Within TASK, Mg2Al2S3Te2 (space group P-3m1) (at 4.5 GPa) is found to have a calculated band gap of 3.29 eV.